DFT results

BaPt$_2$Bi [P6$_3$/mmc]
functional: r²SCAN
net spin moment: 0.00 μB per atom

KRuO$_2$ [C2/m]
functional: r2SCAN+rVV10
remark: the magnetic order is undecided
net spin moment: 0.25 μB per atom